Computed values

| formula | space group | system | functional | calculated gap between filled and empty levels [eV] |
|---|---|---|---|---|
| S4SnTi | P-3m1 | vanadium-for-titanium substitution, 1-in-4 replacement | PBE+D3(BJ) | 0.000 |
| AsIn2Sb | P3m1 | Va_In[0] (next to 3 As and 1 Sb), +1% biaxial strain in the (0001) plane, 36-atom supercell | PBE | 0.000 |